Calculations on the orthorhombic FrCuO(100) surface [Cmcm] (12.2 Å film) with r2SCAN+D4 yield an electron affinity of 1.29 eV. With GGA-PBEsol, we obtain for the tetragonal NbRhAl2(110) surface [P4/mmm] (6.2 Å film) a surface energy of 2.15 J/m². With HSE06+D3(BJ), we obtain for Bi3Te2S [P-3m1] a computed gap between filled and empty levels of 0.039 eV. With DFT-LDA, we obtain for H_i[0] in tetragonal Ti2Al [I4/mmm] (27-atom cell) a density of states within about 0.4 eV of the Fermi level of 0.910 states/eV per atom. Calculations on YbGd2In3 [P-3m1] with PBEsol+SOC (remark: 4f levels left out) yield a computed band gap of 0.00 eV. With HSE, we obtain for a neutral O interstitial in Sr2CaIn2As4 [P-1] (36-atom cell, from the pure elements) (remark: doubtful: it includes the strain energy of another functional's geometry) a formation energy of -1.95 eV. With r²SCAN, we obtain for the rhombohedral Mo2CoNiSi2(11-20) surface [R3m] (5.8 Å film) a density of states within about 0.2 eV of the Fermi level of 0.847 states/eV per atom. Calculations on a two-dimensional (2D) nanosheet of monoclinic C3N2H4I [C2/m] (2 layers) with HSEsol yield a computed band gap of 3.70 eV. With HSE, we obtain for orthorhombic PbSn2Te3 [Immm] a computed smallest direct gap of 0.491 eV. Calculations on Vac_V[0] in hexagonal RbVBr3 [P63/mmc] (30-atom cell) with HSE yield a computed widest gap near the Fermi level of 1.652 eV, a net spin moment of the cell of 13 μB and a largest spin moment on one atom of 2.482 μB. Calculations on trigonal HfZrSn2Se8 [P3m1] with HSE06+D3(BJ) yield a computed widest gap near the Fermi level of 1.109 eV and a computed gap between filled and empty levels of 1.109 eV. Calculations on orthorhombic Ga2B3P5 [Imm2] with vdW-DF3-opt2 yield a computed gap between filled and empty levels of 0.174 eV.